Computed values

[DFT-PBEsol] Sb6S4Te5, neutral Te-on-S antisite (site 1 of 4) in a sheet, 30-atom cell: height between the outermost atoms = 7.333 Å, mean outward shift of the defect site's first shell of neighbours = 0.056 Å, largest shift of a host atom = 0.095 Å
[hybrid DFT (HSE06)] BaTeSe2 (space group C2/c), (001) surface plane, 3.6 Å thick layer: ionization energy = 5.07 eV
[r²SCAN+rVV10] Au5Ag5Al2 (space group C2/m): density of states within about 0.4 eV of the Fermi level = 0.259 states/eV per atom
[r²SCANh] double perovskite Sr2AlTaO6 (space group Fm-3m), Ag substituting for Ta, 1 in 4: computed widest gap near the Fermi level = 3.334 eV, computed gap between filled and empty levels = 1.580 eV